DFT results

| Crystal | Symmetry | Theory | Result |
|---|---|---|---|
| TlWAsO$_{6}$ | Ima2 | DFT-r2SCAN | energy above hull 9 meV/atom; cohesive energy 5.04 eV/atom; density 7.65 g/cm³; formation energy with spin-orbit coupling -1.685 eV/atom |
| Fe2VAl | P4/mmm | DFT-r2SCAN | states at the Fermi level 0.28 per eV per atom |
| HfTi$_{3}$Sb$_{2}$As$_{2}$ | P3m1 | DFT-r2SCAN | electrons per atom (filled shells, Hf 5d) 3.2; band centre from the Fermi level (filled shells, Hf 5d) -3.05 eV; electrons per atom (filled shells, Ti 3d) 3.0; band centre from the Fermi level (filled shells, Ti 3d) -2.17 eV; electrons per atom (filled shells, Sb 5s) 1.6; band centre from the Fermi level (filled shells, Sb 5s) -9.86 eV |
| Ti$_{3}$IrS$_{6}$ | R$\bar{3}$ | DFT-r2SCAN | mean Bader charge (Ti) 1.72 e; mean Bader charge (Ir) 0.51 e; mean Bader charge (S) -0.94 e |